Calculated properties

Calculations on ZrNb2MoN4 (space group P3m1) with PET-MAD-S 1.6 (machine-learned potential) yield an elastic constant C44 of 147.5 GPa, a Poisson's ratio (Hill average) of 0.237, a longitudinal speed of sound in a polycrystal of 7.448 km/s, a transverse speed of sound in a polycrystal of 4.373 km/s and an elastic Debye temperature of 652.7 K.

With N12, we obtain for a neutral vacant antimony site (site 4 of 4) in Sb₄Te₂Se (space group #12) (42-atom cell, chemical potentials of the pure elements) (remark: doubtful: it includes the strain energy of another functional's geometry) a defect formation energy of 1.5 eV.

Calculations on a tellurium-on-silver substitution in monoclinic Ag₂CO₃ (1 in every 12 substituted) with optB88-vdW (remark: doubtful: it includes the strain energy of another functional's geometry) yield a substitution energy of 0.5 eV.

Calculations on a neutral potassium antisite on the rubidium site (site 2 of 2) in Rb₂KTlBr₄ (space group #10) (32-atom supercell) with r²SCAN yield a mean outward shift of the defect site's first shell of neighbours of -0.073 Å and a largest shift of a host atom of 0.078 Å.

Calculations on ZrNbRuC(112̄0) (space group #187) (thickness t = 4.7 Å) with HSE12s (remark: doubtful: it includes the strain energy of another functional's geometry) yield a surface energy of 2.4 J/m².

With GGA-PBEsol, we obtain for Ti9Al4Ga2 (space group Cm) a volume of 16 Å³ per atom.

With r²SCAN, we obtain for Se substituting for B in Pt3B (space group P6322) (1 in 6) a lattice constant a of 5.392 Å, a lattice constant c of 4.579 Å, a mean distance from the doped site to its 6 nearest neighbours of 2.483 Å and a change in volume per atom of 5.241 %.

Calculations on TiTe(010) (space group #62) (thickness t = 11.0 Å) with HISS+SOC (remark: doubtful: it includes the strain energy of another functional's geometry) yield a surface energy of 0.8 J/m².

Calculations on a neutral vacant silver site in CaAg₂AlS₄ (space group #121) (32-atom cell, chemical potentials of the pure elements) with rMS-RPBEl (remark: doubtful: it includes the strain energy of another functional's geometry) yield a defect formation energy of 0.3 eV.

Calculations on Zn substituting for In in Fr2LiInCl6 (space group Fm-3m) (1 in 4) with GGA-PBEsol (remark: doubtful: the moment doesn't fit the electron count, so bands are partly filled on this k-mesh) yield a net spin moment of the cell of 0.506 μB and a largest spin moment on one atom of 0.054 μB.

With PET-OMat-S (machine-learned potential), we obtain for ordered ZnSe₀.₂₅Te₀.₇₅ (space group #8) an energy of formation of -0.5 eV per atom.

Calculations on the (001) surface of Sr2FeO3 (space group Immm) (12.4 Å film) with HSE (remark: doubtful) yield an electron affinity of 1.0 eV.

Calculations on TlSbF₆(100) (space group #12) (thickness t = 3.8 Å) with HSE (remark: doubtful: it includes the strain energy of another functional's geometry) yield a surface energy of 0.1 J/m².

Calculations on Mo₃N₂(101̄1) (space group #166) (thickness t = 7.3 Å) with HSE12s yield a density of states within about 0.2 eV of the Fermi level of 0.416 states/eV per atom.

With BEEF-vdW, we obtain for La₃Pt₂NiSn₃(101̄0) (space group #189) (thickness t = 19.7 Å) (remark: doubtful: it includes the strain energy of another functional's geometry) a surface energy of 1.1 J/m².

With RPA@r2SCAN, we obtain for CrSi2-type VGe₂ an energy of formation of -0.2 eV per atom.